AgCu5Pt6O12 (P2/m, No. 10) by r²SCAN -> calculated density 10.22 g/cm³, energy above the convex hull of competing phases 24 meV atom⁻¹, atomisation energy per atom 4.39 eV per atom, total DOS at the Fermi energy 0.04 per eV per atom
PtTi5O12 (P2/c, No. 13) by r2SCAN+U -> calculated density 5.58 g/cm³, energy above the convex hull of competing phases 21 meV atom⁻¹
In2Ti4N5 (P-3m1, No. 164) by r²SCAN -> calculated density 5.96 g/cm³, atomisation energy per atom 5.70 eV per atom, total DOS at the Fermi energy 0.279 per eV per atom
Mo2Pd (P21/m, No. 11) by GGA-PBEsol -> calculated density 11.03 g/cm³, energy above the convex hull of competing phases 69 meV atom⁻¹, total DOS at the Fermi energy 0.65 per eV per atom
Cu3Au-type Ni3Pt by r²SCAN -> calculated density 12.96 g/cm³, energy above the convex hull of competing phases -10 meV atom⁻¹, atomisation energy per atom 5.00 eV per atom, total DOS at the Fermi energy 1.29 per eV per atom
CsCdAl3Sn2Ge6Te4 (R-3m, No. 166) by r2SCAN+rVV10 -> calculated density 4.61 g/cm³, energy above the convex hull of competing phases 54 meV atom⁻¹, atomisation energy per atom 3.50 eV per atom
CuTa2O6 (Cmmm, No. 65) by r2SCAN+U+rVV10 -> calculated density 8.30 g/cm³
Sr23SiO24 (Amm2, No. 38) by r²SCAN -> calculated density 4.88 g/cm³, energy above the convex hull of competing phases 76 meV atom⁻¹, atomisation energy per atom 5.27 eV per atom